Calculated properties

## Ta(HI)(NH)I₄ on N-terminated ε-TaN(101̄1)
rev-vdW-DF2 results
remark: some starts fell apart, so it may be short-lived
shortest I-Ta distance (adsorbate I, surface Ta): 2.95 angstrom
shortest N-Ta distance (adsorbate N, surface Ta): 2.13 angstrom
length of the longest Ta-I bond within the adsorbed species: 3.13 angstrom
intramolecular I–H bond length of the adsorbed species: 1.66 angstrom
intramolecular Ta–N bond length of the adsorbed species: 1.97 angstrom
intramolecular Ta–H bond length of the adsorbed species: 2.13 angstrom